DFT results

compound  case  theory  remark  energy relative to the bulk rutile (P42/mnm) phase without strain [meV per cation]  energy of the equally strained crystal that it was cut from relative to the bulk rutile (P42/mnm) phase without strain [meV per cation]
a free-standing (100) film of 8 cation layers cut from anatase (I41/amd) TiO2  at -2% biaxial strain, bare  PBEsol on r2SCAN+rVV10 geometries  not checked against measurements; these methods wrongly put other TiO2 phases below rutile  139.0  -36.3